formula, case, theory, remark, result
a-SiO2 at a surface coverage of 4.1 OH/nm², "reaction O-H* + O-La(C5H5)2* → (O)2La(C5H5)* + CpH (later ligand exchange; following O-H* + LaCp3 → O-La(C5H5)2* + CpH; the grafted La is bonded to one O and two OH of the surface), cell area 1.45 nm²", RPBE//r2SCAN+rVV10, not checked against measurements; one patch of a glass that a learned potential made, "reaction energy to the separated products -0.23 eV; reaction energy to the adsorbed products, before desorption -0.21 eV; energy of desorption of the volatile reaction product -0.02 eV"
aluminum substituting for silicon with added hydrogen close to the interface of SiO2 with the (0001) and (000-1) faces of 4H-SiC, "interface 1 (SiO2 on the silicon face, (0001), of 4H-SiC), 0.6 Å into the 4H-SiC", HISS, one site in one model; its depth differs with its charge; not checked against measurements, "energy released on binding a free H atom, with the defect in charge state 0 both before and after 4.00 eV; H binding energy E_b (vs. free atom, positive = bound, E_F at the 4H-SiC VBM) 4.00 eV; binding energy relative to an isolated H atom with the Fermi level at midgap of 4H-SiC (positive = bound) 2.59 eV; energy released on binding a free H atom with the Fermi level at the bottom of the 4H-SiC conduction band 0.75 eV"